DFT results

Within a learned potential, on slabs that it relaxed and DFT didn't, Zr2RhCu (P2_1/m) is found to have a Wulff-averaged surface energy from slabs optimized by a machine learning interatomic potential without DFT relaxation of 2.07 J/m2, a Wulff area fraction of the main facet family from slabs relaxed with a machine-learning potential but not with DFT of 15 %, an equilibrium morphology flatness from MLFF-optimised slabs without DFT re-optimisation of 1.04, an equilibrium crystal shape (ECS) elongation from MLFF-relaxed slabs without DFT relaxation of 1.05 and a sphericity of the equilibrium crystal shape from slabs relaxed with a machine-learning potential rather than DFT of 0.96.